Calculated properties

With PET-MAD-S 1.6 (machine-learned potential), we obtain for HfMg5 in Cmmm a VRH shear modulus G of 25.58 GPa, an E_Hill of 65.26 GPa, an isotropic Poisson ratio (VRH) of 0.276, a longitudinal acoustic velocity (polycrystalline average) of 4.679 km/s, a polycrystalline shear wave velocity of 2.603 km/s and a Debye temperature from elastic constants of 308.0 K. With PET-OMat-S (machine-learned potential), we obtain for AuNi2Sn in P4/mmm a VRH shear modulus G of 42.29 GPa, an E_Hill of 115.6 GPa, an elastic constant C11 of 209.5 GPa, an elastic constant C12 of 94.90 GPa, an elastic constant C13 of 131.2 GPa and an elastic constant C33 of 171.2 GPa. Calculations on Sc2In3YN6 in C2/m with PBEsol yield a VRH shear modulus G of 100.3 GPa, an E_Hill of 254.7 GPa, an isotropic Poisson ratio (VRH) of 0.270, a longitudinal acoustic velocity (polycrystalline average) of 6.848 km/s and a polycrystalline shear wave velocity of 3.843 km/s. Calculations on Au3Sn2Pb in R32 with PET-OMat-S (machine-learned potential) yield a VRH shear modulus G of 12.16 GPa, an E_Hill of 34.40 GPa, an elastic constant C11 of 76.38 GPa, an elastic constant C12 of 62.74 GPa, an elastic constant C13 of 55.22 GPa and an elastic constant C33 of 109.3 GPa. With PBEsol, we obtain for Ba2TlVO6 in Fm-3m a VRH shear modulus G of 64.12 GPa, an E_Hill of 166.5 GPa, an elastic constant C11 of 231.8 GPa, an elastic constant C12 of 90.54 GPa and an elastic constant C44 of 60.11 GPa. With MACE-MPA-0 (machine-learned potential), we obtain for TiNb2Au9 in P-3m1 a VRH shear modulus G of 21.76 GPa, an E_Hill of 62.19 GPa, an elastic constant C11 of 188.3 GPa, an elastic constant C12 of 131.1 GPa, an elastic constant C13 of 121.4 GPa and an elastic constant C33 of 195.0 GPa. With EAM (force field), we obtain for Ta2W2Mo in C2/m a VRH shear modulus G of 109.1 GPa, an E_Hill of 285.5 GPa, an isotropic Poisson ratio (VRH) of 0.308, a longitudinal acoustic velocity (polycrystalline average) of 4.877 km/s, a polycrystalline shear wave velocity of 2.568 km/s and a Debye temperature from elastic constants of 335.3 K. With GFN1-xTB (tight binding), we obtain for Ga5AlP4As2 in P3m1 a VRH shear modulus G of 30.39 GPa, an E_Hill of 77.51 GPa, an elastic constant C11 of 89.66 GPa, an elastic constant C12 of 33.12 GPa, an elastic constant C13 of 34.84 GPa and an elastic constant C33 of 144.8 GPa.